{"compound": "NbTaTi₂C₄", "space_group": "R-3m", "system": "Ti_Ta (q = 0), 32-atom cell, from the pure elements", "method": "PET-MAD-S 1.6 (machine-learned potential)", "defect formation energy [eV]": -0.69}
{"compound": "GaInNAs", "space_group": "Pmm2", "system": "V_In (q = 0), 32-atom cell, from the pure elements", "method": "r²SCAN+SOC", "remark": "doubtful: it includes the strain energy of another functional's geometry", "defect formation energy [eV]": 0.77}
{"compound": "Y4CSn2", "space_group": "I4/mmm", "system": "neutral Sn vacancy, 35-atom cell, from the pure elements", "method": "HSE06", "remark": "doubtful: it includes the strain energy of another functional's geometry", "defect formation energy [eV]": 3.79}
{"compound": "Cs3Na3As2", "space_group": "R-3m", "system": "neutral Na vacancy, 32-atom cell, from the pure elements", "method": "PET-OMat-S (machine-learned potential)", "defect formation energy [eV]": 0.88}
{"compound": "TaNb3C2", "space_group": "Pmn21", "system": "neutral C vacancy (next to 4 Nb and 2 Ta), 24-atom cell, from the pure elements", "method": "r²SCAN+SOC", "defect formation energy [eV]": 3.35}
{"compound": "In₄P₂AsSb", "space_group": "P3m1", "system": "Sb_In (q = 0) (next to 1 As and 3 Sb), 32-atom cell, from the pure elements", "method": "r²SCAN", "defect formation energy [eV]": 1.60}
{"compound": "AlPt₂CaSi", "space_group": "P4/nmm", "system": "V_Pt (q = 0) (4-fold site), 30-atom cell, from the pure elements", "method": "r²SCAN", "defect formation energy [eV]": 1.89}
{"compound": "GaIn₃Sb₄", "space_group": "Pmm2", "system": "Sbᵢ (q = 0), 32-atom cell, from the pure elements", "method": "vdW-DF-cx", "remark": "doubtful: it includes the strain energy of another functional's geometry", "defect formation energy [eV]": 2.67}
{"compound": "In₃Ru₂Sc₃", "space_group": "P31m", "system": "Ru_Sc (q = 0), 24-atom cell, from the pure elements", "method": "r²SCAN", "defect formation energy [eV]": 2.00}
{"compound": "Zn₂HgPbTe₄", "space_group": "Pmm2", "system": "V_Te (q = 0) (next to 2 Hg and 2 Zn), 32-atom cell, from the pure elements", "method": "HSE06", "defect formation energy [eV]": 2.09}
{"compound": "Ga₄Zn₃Sr₂Ge", "space_group": "P-4m2", "system": "Ge_Zn (q = 0) (5-fold site), 30-atom cell, from the pure elements", "method": "r²SCAN", "defect formation energy [eV]": -0.05}
{"compound": "Y4AuGaO", "space_group": "P21/m", "system": "neutral Y vacancy (next to 1 Au and 1 O), 28-atom cell, from the pure elements", "method": "PET-OMAD-S (machine-learned potential)", "defect formation energy [eV]": 2.46}
{"compound": "CuPtPS₂", "space_group": "Cmc2₁", "system": "V_S (q = 0) (next to 2 Cu and 2 Pt), 30-atom cell, from the pure elements", "method": "HSE06", "remark": "doubtful: it includes the strain energy of another functional's geometry", "defect formation energy [eV]": 2.02}
{"compound": "ZnCd₅S₃Se₃", "space_group": "Cm", "system": "V_Cd (q = 0) (site 2 of 5), 24-atom cell, from the pure elements", "method": "r²SCAN+rVV10", "remark": "doubtful: it includes the strain energy of another functional's geometry", "defect formation energy [eV]": 3.94}
{"compound": "FeMgLiO₃", "space_group": "C2", "system": "V_Li (q = 0), 36-atom cell, from the pure elements", "method": "r²SCAN+rVV10", "defect formation energy [eV]": 3.99}
{"compound": "Cd₃Zr", "space_group": "Pm-3m", "system": "Cᵢ (q = 0), 32-atom cell, Cd-rich", "method": "PET-OMat-S (machine-learned potential)", "defect formation energy [eV]": 0.47}